{"formula": "Sc2OS2", "sg": "P4/nmm", "case": "+1.2% biaxial strain in the (001) plane", "xc": "r2SCAN", "computed lowest direct band-gap energy E_dir [eV]": 0.289}
{"formula": "CoAu2Sn2", "sg": "P3m1", "xc": "PET-OMat-S (machine-learned potential)", "remark": "doubtful: it relaxed to a cell whose proportions differ from the given one's by over 8%", "B0 [GPa]": 69}
{"formula": "Ca4BiSe2Cl", "sg": "I4/mmm", "xc": "PBEsol", "elastic tensor component C33 [GPa]": 86.44, "elastic tensor component C44 [GPa]": 20.45, "Poisson's ratio (Voigt–Reuss–Hill average)": 0.238, "longitudinal sound speed in the polycrystalline material [km s⁻¹]": 4.267, "shear sound speed (polycrystalline) [km s⁻¹]": 2.503, "θD from elastic constants [K]": 274.6}
{"formula": "Sn3Se4", "sg": "P2_1/c", "xc": "rVV10", "volume [Å³ per atom]": 28.1}
{"formula": "Nb2Ta3Mo4", "sg": "P-3m1", "xc": "optB86b-vdW", "remark": "doubtful: it includes the strain energy of another functional's geometry", "ΔEf [eV/atom]": -0.15}
{"formula": "In4NAs2Sb", "sg": "R3m", "case": "-3% uniaxial strain along [0001]", "xc": "PBEsol", "DOS within ~0.2 eV of EF [states/eV per atom]": 0.126, "E_strained − E_unstrained [meV/atom]": 7.391, "uniaxial stress (tension positive) [GPa]": -2.797}
{"formula": "LaScPtPdZn4", "sg": "Amm2", "xc": "HSE06", "remark": "doubtful: it relaxed to a cell whose proportions differ from the given one's by over 8%", "computed band gap Eg [eV]": 0.00}
{"formula": "ScRuZn5", "sg": "P4/mmm", "xc": "WC", "DOS within ~0.2 eV of EF [states/eV per atom]": 0.599}
{"formula": "Pd5Cu3", "sg": "I4mm", "case": "on the lattice of Ag5Cu3", "xc": "PET-MAD-S 1.6 (machine-learned potential)", "elastic tensor component C44 [GPa]": 49.49, "Poisson's ratio (Voigt–Reuss–Hill average)": 0.324, "longitudinal sound speed in the polycrystalline material [km s⁻¹]": 3.785, "shear sound speed (polycrystalline) [km s⁻¹]": 1.930, "θD from elastic constants [K]": 260.0}
{"formula": "Zr2CrWTa4C8", "sg": "P-1", "case": "+1.5% biaxial strain in the (001) plane", "xc": "r2SCAN", "longest Ta–X distance (X = first-shell neighbor) [Å]": 2.307, "out-of-plane strain normal to (001) [%]": -0.842}
{"formula": "1T-HfS2", "xc": "rev-vdW-DF2", "average electron effective mass [m₀]": 0.56}
{"formula": "Hf5Zn", "sg": "P4/mmm", "xc": "r2SCAN", "volume [Å³ per atom]": 21.1}
{"formula": "SrCaB4C4", "sg": "P4/nbm", "xc": "r2SCAN", "average electron effective mass [m₀]": 0.73}
{"formula": "AlMo2Mn", "sg": "F-43m", "xc": "PBEsol+SOC", "remark": "not the ground state", "DOS within ~0.2 eV of EF [states/eV per atom]": 0.817, "maximum local spin moment [μ_B]": 1.706, "largest absolute orbital contribution to an atom's magnetic moment [μ_B]": 0.037}
{"formula": "SiGeO4", "sg": "I-4", "case": "+3.6% shear strain between [100] and [001]", "xc": "HSE06", "computed band gap Eg [eV]": 6.80}
{"formula": "Cs2Rh2NiS4", "sg": "Cmme", "xc": "r2SCAN", "volume [Å³ per atom]": 25.4}
{"formula": "Zr4TiTaN6", "sg": "Amm2", "case": "+2% biaxial strain in the (100) plane", "xc": "PBEsol+DMFT", "largest long-lived d-shell local moment in the paramagnetic state [μ_B]": 0.070, "largest instantaneous d-shell magnetic moment [μ_B]": 1.426, "quasiparticle mass renormalisation": 1.039}
{"formula": "In2CoNiSb2", "sg": "R3m", "xc": "MACE-MPA-0 (machine-learned potential)", "Hill-averaged shear modulus GH [GPa]": 35.21, "VRH Young's modulus [GPa]": 91.38, "elastic tensor component C11 [GPa]": 120.8, "elastic tensor component C12 [GPa]": 51.15, "elastic tensor component C13 [GPa]": 55.10, "elastic tensor component C33 [GPa]": 113.5}
{"formula": "Hf3VFe4", "sg": "P4/mmm", "xc": "PBEsol", "volume [Å³ per atom]": 14.0}
{"formula": "Mn2Fe3Ge", "sg": "P6_3/mmc", "xc": "PET-OMat-S (machine-learned potential)", "frequency of the lowest Γ-point optical mode (negative values denote imaginary frequencies) [1/cm]": 70.43}
{"formula": "Ca2ScAgS4", "sg": "P2/m", "xc": "WC", "hole effective mass (harmonic mean over directions) [m₀]": 0.522}
{"formula": "Ca3PbSe4", "sg": "P4/mmm", "xc": "r2SCAN", "volume [Å³ per atom]": 27.2}
{"formula": "Sc2WMo", "sg": "P4mm", "xc": "WC", "computed band gap Eg [eV]": 0.00}
{"formula": "In2ZnN", "sg": "Cmcm", "xc": "BEEF-vdW", "remark": "doubtful: it includes the strain energy of another functional's geometry", "ΔEf [eV/atom]": 0.35}